1. diamond cubic silicon (Fd-3m), substitutional Cd impurity, minimum-energy configuration at every charge state: HSE06 (remark: the spin is unsure) lowest eigenvalue of the elastic dipole tensor in charge state 0 (positive for lattice expansion) 3.9 eV, median of the three elastic dipole tensor eigenvalues for the defect with charge 0 (positive when the crystal tends to expand) 3.9 eV, P1 in the 0 charge state (elastic dipole principal values ordered P1 ≥ P2 ≥ P3, positive for dilatation of the crystal) 11.7 eV
2. β-silicon nitride, Au interstitial, minimum-energy configuration at every charge state: r²SCAN (remark: the supercell may bias an open shell's anisotropy; not checked against measurements) lowest eigenvalue of the elastic dipole tensor in charge state 0 (positive for lattice expansion) 5.1 eV, median of the three elastic dipole tensor eigenvalues for the defect with charge 0 (positive when the crystal tends to expand) 10.2 eV, P1 in the 0 charge state (elastic dipole principal values ordered P1 ≥ P2 ≥ P3, positive for dilatation of the crystal) 10.2 eV
3. ordered Hf0.5Zr0.5O2 (Pc), Pd interstitial, alloy with ordered site occupancies, in the most stable geometry found along its diffusion pathway: r²SCAN (remark: a rival form or path lies close; not checked against measurements) lowest principal elastic dipole moment at charge +2 and EF = Ev (positive sign: defect expands the lattice) 17.1 eV, P2 (principal elastic dipole components ordered P1 ≤ P2 ≤ P3, positive = expansive), q = +2, EF = E_VBM 20.2 eV, maximum principal elastic dipole, charge +2, EF − E_VBM = 0 (positive for expansion) 35.1 eV
4. 4H-SiC (P63mc), Au on Si's site, in its lowest form at each charge: HSE06 (remark: not checked against measurements) lowest eigenvalue of the elastic dipole tensor in charge state 0 (positive for lattice expansion) 12.5 eV, median of the three elastic dipole tensor eigenvalues for the defect with charge 0 (positive when the crystal tends to expand) 12.5 eV, P1 in the 0 charge state (elastic dipole principal values ordered P1 ≥ P2 ≥ P3, positive for dilatation of the crystal) 13.1 eV
5. MgO (Fm-3m), Zr on Mg's site, in its lowest form at each charge: HSE06 (remark: the supercell may bias an open shell's anisotropy; not checked against measurements) lowest principal elastic dipole moment at charge +1 and EF = Ev (positive sign: defect expands the lattice) 7.7 eV, P2 (principal elastic dipole components ordered P1 ≤ P2 ≤ P3, positive = expansive), q = +1, EF = E_VBM 10.7 eV, maximum principal elastic dipole, charge +1, EF − E_VBM = 0 (positive for expansion) 10.7 eV
6. wurtzite aluminum nitride (P6_3mc), B substituting for Al, minimum-energy configuration at every charge state: r²SCAN (remark: not checked against measurements) lowest eigenvalue of the elastic dipole tensor in charge state 0 (positive for lattice expansion) -13.6 eV, median of the three elastic dipole tensor eigenvalues for the defect with charge 0 (positive when the crystal tends to expand) -13.6 eV, P1 in the 0 charge state (elastic dipole principal values ordered P1 ≥ P2 ≥ P3, positive for dilatation of the crystal) -12.3 eV
7. α-quartz SiO2 (P3221), Pt on Si's site, in its lowest form at each charge: DD-r2SCAN (remark: the spin is unsure; the supercell may bias an open shell's anisotropy; not checked against measurements) lowest principal elastic dipole moment at charge +1 and EF = Ev (positive sign: defect expands the lattice) -6.5 eV, P2 (principal elastic dipole components ordered P1 ≤ P2 ≤ P3, positive = expansive), q = +1, EF = E_VBM 0.1 eV, maximum principal elastic dipole, charge +1, EF − E_VBM = 0 (positive for expansion) 7.3 eV
8. baddeleyite-type hafnium oxide, Mg–H defect pair (Mg_Hf–H_i), minimum-energy configuration at every charge state: HSE06 (remark: not checked against measurements) lowest principal elastic dipole moment at charge -1 and EF = Ev (positive sign: defect expands the lattice) -2.8 eV, P2 (principal elastic dipole components ordered P1 ≤ P2 ≤ P3, positive = expansive), q = -1, EF = E_VBM -1.1 eV, maximum principal elastic dipole, charge -1, EF − E_VBM = 0 (positive for expansion) 5.5 eV
9. beta-gallium oxide, Al substituting for Ga, minimum-energy configuration at every charge state: DD-r2SCAN (remark: not checked against measurements) lowest eigenvalue of the elastic dipole tensor in charge state 0 (positive for lattice expansion) -4.6 eV, median of the three elastic dipole tensor eigenvalues for the defect with charge 0 (positive when the crystal tends to expand) -4.0 eV, P1 in the 0 charge state (elastic dipole principal values ordered P1 ≥ P2 ≥ P3, positive for dilatation of the crystal) -3.4 eV
10. bixbyite indium oxide, vanadium substituting for In, minimum-energy configuration at every charge state: HSE06 (remark: the supercell may bias an open shell's anisotropy; not checked against measurements) lowest eigenvalue of the elastic dipole tensor in charge state 0 (positive for lattice expansion) -7.7 eV, median of the three elastic dipole tensor eigenvalues for the defect with charge 0 (positive when the crystal tends to expand) -7.6 eV, P1 in the 0 charge state (elastic dipole principal values ordered P1 ≥ P2 ≥ P3, positive for dilatation of the crystal) -7.3 eV
11. rutile germanium dioxide, Al substituting for Ge, minimum-energy configuration at every charge state: DD-r2SCAN (remark: not checked against measurements) lowest principal elastic dipole moment at charge -1 and EF = Ev (positive sign: defect expands the lattice) -1.8 eV, P2 (principal elastic dipole components ordered P1 ≤ P2 ≤ P3, positive = expansive), q = -1, EF = E_VBM -0.7 eV, maximum principal elastic dipole, charge -1, EF − E_VBM = 0 (positive for expansion) 2.4 eV
12. α-alumina, F–F defect pair (F_O–F_O), minimum-energy configuration at every charge state: r²SCAN (remark: not checked against measurements) lowest eigenvalue of the elastic dipole tensor in charge state 0 (positive for lattice expansion) 9.2 eV, median of the three elastic dipole tensor eigenvalues for the defect with charge 0 (positive when the crystal tends to expand) 16.6 eV, P1 in the 0 charge state (elastic dipole principal values ordered P1 ≥ P2 ≥ P3, positive for dilatation of the crystal) 24.8 eV
13. hafnon (hafnium silicate), vacancy–H defect pair (V_Si–H_i), minimum-energy configuration at every charge state: DD-r2SCAN (remark: not checked against measurements) lowest principal elastic dipole moment at charge -3 and EF = Ev (positive sign: defect expands the lattice) 11.1 eV, P2 (principal elastic dipole components ordered P1 ≤ P2 ≤ P3, positive = expansive), q = -3, EF = E_VBM 12.3 eV, maximum principal elastic dipole, charge -3, EF − E_VBM = 0 (positive for expansion) 20.7 eV
14. rock-salt titanium carbide (Fm-3m), F interstitial, in the most stable geometry along its diffusion pathway: RPBE (remark: a rival form or path lies close; not checked against measurements) P_min, lowest principal value of the elastic dipole tensor Pij (P > 0 for expansion) 11.8 eV, second-largest principal component of the elastic dipole tensor (positive if the defect expands the lattice) 11.8 eV, elastic dipole tensor, max. principal value (> 0 for expansion) 28.6 eV
15. IGZO (InGaZnO4) (P2/m), W–F defect pair (W_In–F_i), ordered-cation model, ground-state structure for each q: DD-r2SCAN (remark: not checked against measurements) lowest principal elastic dipole moment at charge +2 and EF = Ev (positive sign: defect expands the lattice) 4.3 eV, P2 (principal elastic dipole components ordered P1 ≤ P2 ≤ P3, positive = expansive), q = +2, EF = E_VBM 9.8 eV, maximum principal elastic dipole, charge +2, EF − E_VBM = 0 (positive for expansion) 17.7 eV
16. rutile tin dioxide (P4_2/mnm), native O interstitial, minimum-energy configuration at every charge state: DD-r2SCAN (remark: not checked against measurements) lowest eigenvalue of the elastic dipole tensor in charge state 0 (positive for lattice expansion) 0.4 eV, median of the three elastic dipole tensor eigenvalues for the defect with charge 0 (positive when the crystal tends to expand) 12.3 eV, P1 in the 0 charge state (elastic dipole principal values ordered P1 ≥ P2 ≥ P3, positive for dilatation of the crystal) 14.3 eV
17. CuAu-I ordered InGaAs2 (P-4m2), interstitial H next to interstitial H, an ordered alloy, in its lowest form at each charge: DD-r2SCAN (remark: not checked against measurements) lowest eigenvalue of the elastic dipole tensor in charge state 0 (positive for lattice expansion) 2.5 eV, median of the three elastic dipole tensor eigenvalues for the defect with charge 0 (positive when the crystal tends to expand) 2.5 eV, P1 in the 0 charge state (elastic dipole principal values ordered P1 ≥ P2 ≥ P3, positive for dilatation of the crystal) 2.8 eV
18. c-boron nitride, H interstitial, in the most stable geometry along its diffusion pathway: HSE06 (remark: not checked against measurements) lowest principal elastic dipole moment at charge -1 and EF = Ev (positive sign: defect expands the lattice) 10.4 eV, P2 (principal elastic dipole components ordered P1 ≤ P2 ≤ P3, positive = expansive), q = -1, EF = E_VBM 10.4 eV, maximum principal elastic dipole, charge -1, EF − E_VBM = 0 (positive for expansion) 13.7 eV
19. α-gallium nitride, As–As defect pair (As_N–As_N), minimum-energy configuration at every charge state: HSE06 (remark: not checked against measurements) lowest eigenvalue of the elastic dipole tensor in charge state 0 (positive for lattice expansion) 41.3 eV, median of the three elastic dipole tensor eigenvalues for the defect with charge 0 (positive when the crystal tends to expand) 42.6 eV, P1 in the 0 charge state (elastic dipole principal values ordered P1 ≥ P2 ≥ P3, positive for dilatation of the crystal) 44.9 eV
20. face-centered cubic rhodium, Ta–vacancy defect pair (Ta_Rh–V_Rh), in the most stable geometry along its diffusion pathway: PBEsol (remark: a rival form or path lies close; this method missed its lab check) P_min, lowest principal value of the elastic dipole tensor Pij (P > 0 for expansion) -4.3 eV, second-largest principal component of the elastic dipole tensor (positive if the defect expands the lattice) -2.0 eV, elastic dipole tensor, max. principal value (> 0 for expansion) -1.9 eV
21. θ-TaN (P-6m2), Ti on Ta's site next to a vacancy of Ta, in the lowest form on its migration path: PBEsol (remark: not checked against measurements) P_min, lowest principal value of the elastic dipole tensor Pij (P > 0 for expansion) -28.7 eV, second-largest principal component of the elastic dipole tensor (positive if the defect expands the lattice) -5.9 eV, elastic dipole tensor, max. principal value (> 0 for expansion) -5.2 eV
22. monoclinic ZrO2 (P21/c), Pd on Zr's site, in its lowest form at each charge: r²SCAN (remark: not checked against measurements) lowest principal elastic dipole moment at charge -2 and EF = Ev (positive sign: defect expands the lattice) -1.0 eV, P2 (principal elastic dipole components ordered P1 ≤ P2 ≤ P3, positive = expansive), q = -2, EF = E_VBM 7.4 eV, maximum principal elastic dipole, charge -2, EF − E_VBM = 0 (positive for expansion) 11.6 eV
23. zinc-blende Si0.5Ge0.5 (F-43m), S interstitial, alloy with ordered site occupancies, in the most stable geometry found along its diffusion pathway: r²SCAN (remark: a rival form or path lies close; not checked against measurements) lowest eigenvalue of the elastic dipole tensor in charge state 0 (positive for lattice expansion) 3.7 eV, median of the three elastic dipole tensor eigenvalues for the defect with charge 0 (positive when the crystal tends to expand) 6.0 eV, P1 in the 0 charge state (elastic dipole principal values ordered P1 ≥ P2 ≥ P3, positive for dilatation of the crystal) 24.8 eV
24. wurtzite zinc oxide, Li–vacancy defect pair (Li_Zn–V_Zn), in the most stable geometry along its diffusion pathway: r²SCAN (remark: the pair may not be bound; a rival form or path lies close; not checked against measurements) lowest principal elastic dipole moment at charge -3 and EF = Ev (positive sign: defect expands the lattice) -2.1 eV, P2 (principal elastic dipole components ordered P1 ≤ P2 ≤ P3, positive = expansive), q = -3, EF = E_VBM -2.0 eV, maximum principal elastic dipole, charge -3, EF − E_VBM = 0 (positive for expansion) -1.7 eV
25. fcc copper, Zn–vacancy defect pair (Zn_Cu–V_Cu), in the most stable geometry along its diffusion pathway: PBEsol (remark: a rival form or path lies close; this method missed its lab check) P_min, lowest principal value of the elastic dipole tensor Pij (P > 0 for expansion) -2.7 eV, second-largest principal component of the elastic dipole tensor (positive if the defect expands the lattice) -2.3 eV, elastic dipole tensor, max. principal value (> 0 for expansion) -1.9 eV
26. Ni (Fm-3m), Al on Ni's site next to a vacancy of Ni, in the lowest form on its migration path: PBEsol (remark: a rival form or path lies close; the same calculation in RPBE missed its lab check) P_min, lowest principal value of the elastic dipole tensor Pij (P > 0 for expansion) -3.5 eV, second-largest principal component of the elastic dipole tensor (positive if the defect expands the lattice) -2.5 eV, elastic dipole tensor, max. principal value (> 0 for expansion) -1.7 eV